1. amorphous indium zinc oxide with an atomic In:Zn ratio of 1:1, O atom (bonded to 3 In and 1 Zn; 3.34 Å from the defect) at an O vacancy holding one H (charge +1; as H on metal; the missing O was bonded to 1 In and 3 Zn; nearest metals Zn at 1.7 Å, In at 2.2 Å, Zn at 2.4 Å, Zn at 2.5 Å and In at 3.3 Å): HSE06 on r²SCAN geometries (remark: such values missed their lab check; a learned potential made the glass) ¹⁷O QCC (C_Q) -2.77 MHz
2. amorphous Ga<sub>2</sub>O<sub>3</sub> (a-Ga<sub>2</sub>O<sub>3</sub>), O atom (bonded to 3 Ga; 3.32 Å from the defect) at an O vacancy holding one H (charge +1; as H on metal; the missing O was bonded to 4 Ga; nearest metals Ga at 1.8 Å, Ga at 2.1 Å, Ga at 2.2 Å, Ga at 2.3 Å and Ga at 3.4 Å): LAK on r²SCAN geometries (remark: such values missed their lab check; a learned potential made the glass) ¹⁷O QCC (C_Q) 5.09 MHz
3. amorphous In-Ga-Zn oxide (In:Ga:Zn = 1:2:1), O atom (bonded to 1 In and 2 Ga; 2.57 Å from the defect) at an O vacancy holding two H (charge 0; as two H on metals; the missing O was bonded to 1 In, 2 Ga and 1 Zn; nearest metals Zn at 1.9 Å, Ga at 2.0 Å, In at 2.2 Å, Ga at 3.0 Å and Ga at 3.2 Å): HSE06 on r²SCAN geometries (remark: such values missed their lab check; a learned potential made the glass; includes a lasting rearrangement of the glass) ¹⁷O QCC (C_Q) 5.20 MHz
4. amorphous In-Ga-Zn-O (In:Ga:Zn = 1:3:6), O atom (bonded to 4 Zn; 2.97 Å from the defect) at an O vacancy holding one H (charge +1; as H on metal; the missing O was bonded to 1 Ga and 3 Zn; nearest metals Zn at 1.7 Å, Zn at 1.9 Å, Zn at 2.2 Å, Ga at 2.9 Å and Zn at 2.9 Å): LAK on r²SCAN geometries (remark: such values missed their lab check; a learned potential made the glass) ¹⁷O QCC (C_Q) 1.71 MHz
5. amorphous InGaZnO4, O atom (bonded to 2 In and 1 Ga; 3.74 Å from the defect) at an O vacancy (charge 0; the missing O was bonded to 1 Ga and 3 Zn; nearest metals Ga at 1.5 Å, Zn at 1.5 Å, Zn at 2.6 Å, Zn at 2.7 Å and Ga at 3.6 Å): HSE06 on r²SCAN geometries (remark: such values missed their lab check; a learned potential made the glass) ¹⁷O QCC (C_Q) 5.46 MHz
6. amorphous In-Ga-Zn-O (In:Ga:Zn = 1:1:4), O atom (bonded to 1 In and 2 Ga; 3.18 Å from the defect) at an O vacancy (charge +2; the missing O was bonded to 1 In, 1 Ga and 1 Zn; nearest metals In at 2.3 Å, Zn at 2.5 Å, Ga at 2.7 Å, In at 3.4 Å and In at 3.5 Å): r²SCAN (remark: such values missed their lab check; a learned potential made the glass) ¹⁷O QCC (C_Q) 4.62 MHz, EFG asymmetry parameter η 0.71
7. amorphous In-Ga oxide (In:Ga = 3:1), O atom (bonded to 3 In and 1 Ga at 1.85 to 2.35 Å), defect-free, quenched sample 1: LAK on r²SCAN geometries (remark: such values missed their lab check; a learned potential made the glass) ¹⁷O QCC (C_Q) -3.07 MHz
8. amorphous In-Ga-Zn-O (In:Ga:Zn = 3:1:1), O atom (bonded to 3 In and 1 Zn at 2.10 to 2.40 Å), pristine, quenched model 4: HSE06 on r²SCAN geometries (remark: such values missed their lab check; a learned potential made the glass) ¹⁷O QCC (C_Q) 3.61 MHz
9. amorphous In-Ga-Zn-O (In:Ga:Zn = 1:3:2), O atom (bonded to 2 Ga and 1 Zn; 3.49 Å from the defect) at interstitial H (charge -1; as H on metal; nearest metals Zn at 1.7 Å, Zn at 1.7 Å, Ga at 2.8 Å, Ga at 3.0 Å and Ga at 3.4 Å): HSE06 on r²SCAN geometries (remark: such values missed their lab check; a learned potential made the glass; usually not the lowest form at this charge) ¹⁷O QCC (C_Q) 6.56 MHz
10. amorphous In-Ga-Zn-O (In:Ga:Zn = 2:2:1), O atom (bonded to 3 In at 2.07 to 2.11 Å), pristine, quenched model 6: r²SCAN (remark: such values missed their lab check; a learned potential made the glass) ¹⁷O QCC (C_Q) 5.18 MHz, EFG asymmetry parameter η 0.60
11. amorphous In-Ga-Zn oxide (In:Ga:Zn = 10:1:1), O atom (bonded to 3 In and 1 Zn; 3.50 Å from the defect) at interstitial H (charge -1; as H on metal; nearest metals In at 1.8 Å, In at 2.7 Å, In at 2.7 Å, In at 3.1 Å and In at 3.1 Å): HSE06 on r²SCAN geometries (remark: such values missed their lab check; a learned potential made the glass; usually not the lowest form at this charge) ¹⁷O QCC (C_Q) -2.26 MHz
12. amorphous In-Ga-Zn oxide (In:Ga:Zn = 4:2:3), O atom (bonded to 2 In and 1 Ga; 3.18 Å from the defect) at an O vacancy holding one H (charge -1; as H on metal; the missing O was bonded to 3 In and 1 Zn; nearest metals In at 1.9 Å, In at 2.2 Å, In at 2.2 Å, In at 2.4 Å and Zn at 2.9 Å): HSE06 on r²SCAN geometries (remark: such values missed their lab check; a learned potential made the glass; it may ionize in a larger cell; metals trap two of the electrons, and in HSE06 such forms are almost never as stable as charge +1) ¹⁷O QCC (C_Q) 4.30 MHz
13. amorphous In-Ga-Zn-O (In:Ga:Zn = 1:4:1), O atom (bonded to 2 Ga and 1 Zn; 3.47 Å from the defect) at an O vacancy holding one H (charge -1; as H on metal; the missing O was bonded to 3 Ga; nearest metals Ga at 1.8 Å, Ga at 2.2 Å, Ga at 2.4 Å, Ga at 2.8 Å and Zn at 3.2 Å): r²SCAN (remark: such values missed their lab check; a learned potential made the glass; it may ionize in a larger cell; metals trap two of the electrons, and in HSE06 such forms are almost never as stable as charge +1) ¹⁷O QCC (C_Q) 5.06 MHz, EFG asymmetry parameter η 0.58
14. amorphous In-Ga-Zn-O (In:Ga:Zn = 2:1:2), O atom (bonded to 2 In, 1 Ga and 1 Zn at 1.91 to 2.25 Å), pristine, quenched model 3: r²SCAN with semicore states (remark: such values missed their lab check; a learned potential made the glass) ¹⁷O QCC (C_Q) 1.91 MHz
15. amorphous In-Ga-Zn-O (In:Ga:Zn = 2:1:1), O atom (bonded to 2 In, 1 Ga and 1 Zn; 3.96 Å from the defect) at interstitial H (charge -1; as a hydroxyl; nearest metals Zn at 2.4 Å, Zn at 2.5 Å, In at 2.6 Å, In at 2.8 Å and In at 3.0 Å): r²SCAN (remark: such values missed their lab check; a learned potential made the glass; metals trap two of the electrons, and in HSE06 such forms are almost never as stable as charge +1) ¹⁷O QCC (C_Q) 1.58 MHz, EFG asymmetry parameter η 0.34
16. amorphous gallium zinc oxide with an atomic Ga:Zn ratio of 1:1, O atom (bonded to 3 Ga; 2.85 Å from the defect) at an O vacancy (charge 0; the missing O was bonded to 1 Ga and 2 Zn; nearest metals Ga at 1.4 Å, Zn at 1.6 Å, Zn at 2.2 Å, Ga at 3.1 Å and Ga at 3.5 Å): LAK on r²SCAN geometries (remark: such values missed their lab check; a learned potential made the glass) ¹⁷O QCC (C_Q) -2.65 MHz
17. amorphous In-Ga-Zn-O (In:Ga:Zn = 3:1:2), O atom (bonded to 1 In, 1 Ga and 2 Zn at 1.95 to 2.18 Å), pristine, quenched model 6: HSE06 on r²SCAN geometries (remark: such values missed their lab check; a learned potential made the glass) ¹⁷O QCC (C_Q) 0.85 MHz
18. amorphous indium gallium oxide with an atomic In:Ga ratio of 1:1, O atom (bonded to 2 In and 1 Ga at 1.84 to 2.19 Å), pristine, quenched model 1: LAK on r²SCAN geometries (remark: such values missed their lab check; a learned potential made the glass) ¹⁷O QCC (C_Q) 3.51 MHz
19. amorphous indium zinc oxide with an atomic In:Zn ratio of 2:1, O atom (bonded to 4 In; 2.69 Å from the defect) at an O vacancy holding two H (charge +2; as one H on metal and a hydroxyl; the missing O was bonded to 4 In; nearest metals In at 2.1 Å, In at 2.2 Å, In at 2.7 Å, In at 3.1 Å and In at 3.5 Å): HSE06 on r²SCAN geometries (remark: such values missed their lab check; a learned potential made the glass) ¹⁷O QCC (C_Q) -2.21 MHz
20. amorphous indium gallium oxide with an atomic In:Ga ratio of 1:5, O atom (bonded to 1 In and 2 Ga at 1.81 to 2.32 Å), pristine, quenched model 2: r²SCAN with semicore states (remark: such values missed their lab check; a learned potential made the glass; the sign means little, as η is near 1) ¹⁷O QCC (C_Q) 4.30 MHz
21. amorphous In2O3, O atom (bonded to 3 In; 3.57 Å from the defect) at interstitial H (charge +1; as a hydroxyl; nearest metals In at 2.7 Å, In at 2.8 Å, In at 3.1 Å, In at 3.2 Å and In at 3.2 Å): r²SCAN (remark: such values missed their lab check; a learned potential made the glass; includes a lasting rearrangement of the glass) ¹⁷O QCC (C_Q) 4.61 MHz, EFG asymmetry parameter η 0.12
22. amorphous In-Ga-Zn-O (In:Ga:Zn = 2:3:1), O atom (bonded to 1 In, 1 Ga and 2 Zn; to 1 In, 1 Ga and 1 Zn without the defect; 2.57 Å from the defect) at interstitial H (charge -1; as a hydroxyl; nearest metals Ga at 2.4 Å, In at 2.6 Å, Ga at 2.6 Å, In at 3.0 Å and Zn at 3.1 Å): LAK on r²SCAN geometries (remark: such values missed their lab check; a learned potential made the glass; metals trap two of the electrons, and in HSE06 such forms are almost never as stable as charge +1) ¹⁷O QCC (C_Q) -1.49 MHz
23. amorphous In-Ga-Zn-O (In:Ga:Zn = 4:1:1), O atom (of a hydroxyl; neighbours Zn at 2.04 Å (which has 4 O), In at 2.15 Å (6 O), In at 2.18 Å (6 O); H at 1.023 Å; 1.02 Å from the defect) at interstitial H (charge -1; as a hydroxyl; nearest metals In at 2.4 Å, Zn at 2.6 Å, In at 2.8 Å, In at 2.8 Å and In at 3.1 Å): LAK on r²SCAN geometries (remark: such values missed their lab check; a learned potential made the glass; metals trap two of the electrons, and in HSE06 such forms are almost never as stable as charge +1; includes a lasting rearrangement of the glass) ¹⁷O QCC (C_Q) -3.86 MHz, EFG asymmetry parameter η 0.46
24. amorphous indium zinc oxide with an atomic In:Zn ratio of 1:3, O atom (bonded to 1 In and 3 Zn; 3.78 Å from the defect) at an O vacancy holding one H (charge -1; as H on metal; the missing O was bonded to 1 In and 3 Zn; nearest metals Zn at 1.5 Å, Zn at 1.8 Å, In at 2.0 Å, Zn at 2.5 Å and Zn at 3.1 Å): r²SCAN (remark: such values missed their lab check; a learned potential made the glass; it may ionize in a larger cell; metals trap two of the electrons, and in HSE06 such forms are almost never as stable as charge +1) ¹⁷O QCC (C_Q) 1.99 MHz, EFG asymmetry parameter η 0.71